DFT results

## AlAs2In2Sb (Cm), Se incorporated on the As sublattice (Se_As) (site 2 of 4), 12.5% Se-doped
HSE06 results
theoretical largest gap near E_F: 0.240 eV
theoretical HOMO-LUMO gap: 0.000 eV

## RbCaVCl6 (P312)
AM05 results
remark: doubtful
theoretical largest gap near E_F: 1.927 eV

## PS3Sn, Tl incorporated on the Sn sublattice (Tl_Sn) in a sheet, 16.7% Tl-doped
HSE06 results
remark: doubtful: the k-mesh, or the interpolation on it, may be too coarse
theoretical largest gap near E_F: 1.789 eV
total magnetic moment per cell: 1 Bohr magnetons
largest local magnetic moment (spin contribution): 0.088 Bohr magnetons

## InAl2As2Sb (I-4m2)
MS-B86bl results
theoretical largest gap near E_F: 1.031 eV
theoretical HOMO-LUMO gap: 1.031 eV